Simulation summary

compound; symmetry; system; method; remark; result
EtSH adsorbed on Si(100)-(2×1), with one OH and one H on each dimer, and every OH on the same side of the row; -; 0.85 intact molecules per nm²; r2SCAN+rVV10; not checked against measurements; adsorption energy, defined as E(adsorbate/surface) − E(surface) − E(free adsorbate) -0.56 eV
3C-gallium monophosphide; -; In incorporated on the Ga sublattice, charge-neutral; r2SCAN + T-matrix and Boltzmann transport; this method missed its lab check; "lattice contribution to the thermal conductivity at 300 K with 1 × 10¹⁷ defects per cm³ 104 W m-1 K-1; κL at 300 K with 1 × 10¹⁸ defects/cm³ 101 W m-1 K-1; κL at 300 K with 1 × 10¹⁹ defects/cm³ 85.1 W m-1 K-1; lattice thermal conductivity at 300 K for a defect concentration of 1 × 10²⁰ cm⁻³ 51.4 W m-1 K-1; phonon thermal conductivity at 300 K and a defect density of 1 × 10²¹ cm⁻³ 25.0 W m-1 K-1"
amorphous In-Ga-Zn oxide (In:Ga:Zn = 2:2:1); -; Ga atom (bonded to 5 O at 1.86 to 2.06 Å) (the 2nd highest in coupling of 3 such), defect-free, quenched sample 5; HSE06 on r2SCAN geometries; "such values missed their lab check; a learned potential made the glass"; ⁷¹Ga NMR quadrupolar coupling parameter C_Q -12.9 MHz
decomposition of SiCl2* into SiCl* and Cl* over Ni/Si-terminated NiSi(010) (lattice constants ordered b < a < c); -; -; optB88-vdW//rev-vdW-DF2; not checked against measurements; energy of reaction with all species adsorbed separately -0.30 eV
single tin solute atom on a substitutional site 4.4 Å below the (110) surface of tungsten; -; -; RPBE on rescaled rev-vdW-DF2 geometries; the same calculation in rev-vdW-DF2 missed its lab check on pure metals; E_f(Sn_W) with μ_Sn from solid α-Sn and μ_W from solid W 1.91 eV
gas-phase reaction TiEt(OMe)3 → TiH(OMe)3 + C2H4; -; -; PBE0-D3(BJ); not checked against measurements; "enthalpy of activation at 298 K (one step) 156.6 kJ/mol; one-step activation entropy at 298 K and 1 bar -23 J/(mol K)"
solid Zn2(C10H14NO)2(Et)2 (C10H14NO has SMILES Cc1cccc(CC(C)(C)[O-])n1); -; molecular crystal, space group P1, 1 formula unit per primitive cell; rev-vdW-DF2; -; mass density 1.436 g/cc
low-k organosilicate glass (SiCOH) with a 2:3 CH3:Si ratio (Si27C18O45H54 supercell); -; reaction Si-O + HF → Si-F + H-O of one molecule with one Si-O bond, for one 1.63 Å Si–O bond selected for low transition-state energy, attacked Si coordinated by 3 O and 1 C, leaving O by 2 Si, Si–O–Si angle 134°; rev-vdW-DF2 on r2SCAN+rVV10 geometries; "not checked against measurements; the glass is a bond-switching model"; reactant complex energy with respect to the isolated molecule and the empty glass -0.35 eV
gas-phase electron-impact dissociative ionization Ir(SiH3)(CO)2 + e⁻ → SiH3⁺ + Ir(CO)2 + 2e⁻; -; -; ωB97M-V//ωB97X-D3(BJ); "not checked against measurements; includes a large, rough spin-orbit shift"; thermochemical threshold at 0 K 10.67 eV
gaseous Nb(SH)4; -; name: tetrakis(sulfanyl)niobium; ωB97M-V//ωB97X-D3(BJ); "a ground state's spin is unsure; spin-contaminated"; negative-ion energy change on relaxing from the neutral's geometry -0.32 eV
methanol vapor adsorbed on unpassivated Mo(110); -; 0.89 intact molecules per nm²; RPA@PBEsol//r2SCAN+rVV10; "not checked against measurements; at best metastable, as a reacted form is lower in r2SCAN+rVV10"; adsorption energy, defined as E(adsorbate/surface) − E(surface) − E(free adsorbate) -0.73 eV
the aqueous oxidation of the Si-Ge bond of SiH2(GeH3)-GeH3 (a cluster model of SiGe) by H2O2 with F⁻; -; 3 further explicit waters, etchant at 1 mol/L, its parts already together, multistep oxidation; ωB97M-V/SMD//B3LYP-D4; this method missed its lab check; "electronic energy ΔE of the prereaction complex referenced to the free reactants -22.9 kJ/mol; electronic energy of the first saddle point (Si–O bond making with H transfer) relative to the separated-reactant asymptote 31.0 kJ/mol; ΔEel(separated reactants → intermediate adduct) 27.4 kJ/mol; electronic energy of the second transition state relative to the separated reactants (Ge-O forms, Si-Ge breaks, O-O breaks and H transfer) 65.5 kJ/mol; electronic energy of the product complex relative to the isolated reactants -444.0 kJ/mol"
H interstitial in amorphous In-Zn-O (In:Zn = 1:2); -; simulation cell of 156 atoms, sample ID 5, Fermi level at the conduction band bottom, energies vs. ½H2; DD-PBE0; "a learned potential made the glass; not checked against measurements; includes a lasting rearrangement of the glass"; lowest formation energy over all sites for a hydroxyl next to two trapped electrons at charge -1 0.12 eV
antiparallel bilayer of CdI2-type PbCl2 on InSe in AbbA CbA stacking; -; stacking listed bottom to top, anions in uppercase, layers strained to a common in-plane lattice constant; r2SCAN+rVV10; not checked against measurements; "valence band edge vs. the vacuum level above the top surface (at 0.19 of the way along Γ→K) -6.051 eV; fraction of the VBM state localized on layer 1 from the bottom 96 %; fraction of the VBM state localized on layer 2 from the bottom 4 %; CBM at Γ vs. vacuum (top surface) -4.343 eV; proportion of the conduction-band-edge state localised in layer 1 from the bottom 90 %; proportion of the conduction-band-edge state localised in layer 2 from the bottom 10 %"
rutile tin(IV) oxide; P4_2/mnm; Mg incorporated on the Sn sublattice, most favourable atomic arrangement for each defect charge; HSEsol; not checked against measurements; "minimum principal component of the elastic dipole tensor, charge state -2, Fermi level at the valence band maximum (positive for expansion) 0.4 eV; P2 (principal elastic dipole components ordered P1 ≤ P2 ≤ P3, positive = expansive), q = -2, EF = E_VBM 0.5 eV; elastic dipole tensor, max. principal value (q = -2, EF at VBM, > 0 for expansion) 5.0 eV"
GaN (space group P63mc) doped with 1.2×10²¹ cm⁻³ O (2.78% of the N sublattice); -; neutral dopants on a regular lattice, r2SCAN cell of the dopant-free crystal, SOC off; TASK on r2SCAN geometries; not checked against measurements; EF relative to the CB edge 1.287 eV